DFT results

ordered CeAlGe0.5Si0.5 in Imm2, -2% [001] uniaxial strain by MACE-MPA-0 (machine-learned potential) -> average volume per atom 21.6 Å³/atom
MoCrS6 in Fm-3m by LDA (remark: doubtful: it includes the strain energy of another functional's geometry) -> enthalpy of formation -0.09 eV per atom
ordered SnS0.5Se1.5 in P-3m1, under biaxial strain of +1% in the (0001) plane, other dimensions fixed by PBE+D3(BJ) -> me* 0.29 m_0
Mo3S4Se2, sheet by HSE06 -> calculated lowest direct band-gap energy E_dir 2.121 eV
CrPd3Co2O6 in C2/m, -0.75% biaxial strain in the (001) plane by PBEsol -> average volume per atom 10.2 Å³/atom
manganese zinc nitride Mn3ZnN in Pm-3m by PBEsol (remark: not the ground state) -> DOS within ~0.2 eV of EF 0.807 states/eV per atom, degree of spin polarisation around EF -18.84 %, maximum local spin moment 1.343 Bohr magnetons [observed: ordered moment 1 μB (cubic, for Mn, 4.2 K, Mn II site)]
Br2GeP2Zn2 in C2, fixed Zn2GeP2I2 cell by HSE06@PBE -> calculated lowest direct band-gap energy E_dir 1.776 eV
inverse spinel MgGa2O4 in Imma, +1.5% uniaxial strain along [001] by PBEsol -> average volume per atom 10.2 Å³/atom
GeNi3PdSi in P3m1 by PET-OMat-S (machine-learned potential) -> enthalpy of formation -0.40 eV per atom
bismuth tantalum oxide BiTaO4 in I41/amd by r2SCAN (remark: doubtful: it includes the strain energy of another functional's geometry) -> energy relative to the Cmmm phase -1.11 meV per atom
TlScS2 in P63/mmc, -1% biaxial strain in the (0001) plane by RPBE -> strain energy Es 1.600 meV per atom, mean in-plane stress σ∥ (positive = tensile) -0.988 GPa
ordered Sn0.25Ge0.5Si0.25O2 in Cmm2 by MACE-MPA-0 (machine-learned potential) -> average volume per atom 10.0 Å³/atom
ordered Ta0.5Nb0.5P in Pmm2, sheared by +5.4% between the [001] and [010] axes by LDA -> DOS within ~0.2 eV of EF 0.204 states/eV per atom
AgWO3 in Pm-3m by PET-MAD-S 1.6 (machine-learned potential) (remark: without LO-TO splitting) -> highest optical phonon frequency at Γ 622 1/cm
Ge, two-dimensional (2D) nanosheet by PBEsol -> DOS within ~0.2 eV of EF 0.114 states/eV per atom, in-plane ⟨Y2D⟩ 54.29 N/m
Ga4InN5 in R-3m by PET-OMat-S (machine-learned potential) -> softest optical mode frequency at q = 0 (negative if unstable) 82.38 1/cm
GaAlSb2 in P-4m2 by LDA -> shear modulus (VRH average) 31.39 GPa, Hill Young's modulus EH 79.36 GPa, C11 104.0 GPa, C12 23.09 GPa, C13 41.54 GPa
cubic LaAlO3 in Pm-3m, +1% uniaxial strain along [001] by HSE06@PBE -> calculated band gap 4.95 eV [observed: unstrained LaAlO3 (amorphous): band gap 5.6 eV]
Ca7La intermetallic in P-6m2, -2% isotropic strain within the (0001) plane by r2SCAN -> cell parameter a 7.685 Å, lattice constant c 6.434 Å, mass density 2.116 g cm⁻³, average nearest-neighbor distance 3.822 Å, shortest bond length from La to its first coordination sphere 3.843 Å, largest La–ligand distance in the first coordination shell 3.891 Å
ordered PbZr0.5Ti0.5O3 in P4mm by PBEsol -> energy relative to the Pmm2 phase -9.18 meV per atom
BO4Sb in P6422 by PBEsol -> energy relative to the P3121 phase 143.0 meV per atom
scandium gallium oxide Sc3GaO6 in R3 by r2SCAN -> average volume per atom 11.2 Å³/atom
Ga4C in R-3m, -0.5% biaxial strain in the (0001) plane by MACE-MPA-0 (machine-learned potential) -> strain energy Es 0.186 meV per atom, mean in-plane stress σ∥ (positive = tensile) -0.304 GPa
tin sulfide SnS2, two-dimensional (2D) nanosheet by r2SCAN -> me* 0.38 m_0